Im-3m W (100) grown on R-3c AlF3 (01-12); r²SCAN+rVV10 (remark: this method failed a lab check: work of separation); W_sep: 0.939 J/m^2
Fm-3m BaO (100)/P-4m2 InGaP2 (100) [zincblende (110)] junction; r²SCAN+rVV10 with HSE06 band edges; barrier height for holes going from BaO to InGaP2: -1.16 eV; barrier height for electrons going from InGaP2 to BaO: 0.287 eV
orthorhombic Y3ThN4 [Cmmm]; DFT-r2SCAN; weight gain in the first step of copper uptake: 11.5 %
I4/m Nb5Se4(110) on I-42d AgAlSe2(110), fit 2; r²SCAN+rVV10; shortest nearest-neighbour distance across the interface: 2.48 Å; dipole-induced potential shift at the interface: -1.00 eV
Fm-3m NdS (100) grown on I4/mmm Bi2O2Se (103); r²SCAN+rVV10; shortest nearest-neighbour distance across the interface: 2.36 Å; dipole-induced potential shift at the interface: -1.28 eV
Cu3Ag on top of a-ZrO2; DFT-r2SCAN (remark: a learned potential made the glass); work function of the metal surface exposed by separating the interface: 4.17 eV; unrelaxed work of adhesion: 0.901 J/m^2
CoSi deposited on InAlAs2 (001); DFT-r2SCAN; areal energy density of the interface: 1.93 J/m^2
P63/mmc WSe2(0001) on Fm-3m NaF(100); r²SCAN+rVV10 with HSE06 band edges; barrier height for holes going from WSe2 to NaF: 3.49 eV; barrier height for electrons going from NaF to WSe2: -3.93 eV
NiAl (110) deposited on N-ended Ta2N (11−21); r²SCAN+rVV10; W_sep: 2.53 J/m^2; work of adhesion W_ad (at most 2γ_metal): 2.53 J/m^2; contact angle: 74.5 degrees; interlayer distance at the interface: 1.37 Å
InAs0.4375P0.5625/InP on a (110) InP substrate; HSE06 + SOC; barrier height for electrons going from InAs0.4375P0.5625 to InP: 0.158 eV; barrier height for holes going from InAs0.4375P0.5625 to InP: 0.307 eV; theoretical bandgap of InAs0.4375P0.5625: 0.919 eV; theoretical bandgap of InP: 1.38 eV
Fdd2 Sr3P4 (010) grown on F-43m AlP (110); r²SCAN+rVV10; W_sep: 1.09 J/m^2; shortest nearest-neighbour distance across the interface: 2.41 Å; dipole-induced potential shift at the interface: -1.37 eV
Fm-3m CoSi2(110) on Pmc21 AlGaN2(100) [wurtzite (11-20)]; r²SCAN+rVV10 with HSE06 band edges (remark: this method failed a lab check: a barrier's change between two metals on one substrate); n-SBH: 1.39 eV; p-SBH: 3.00 eV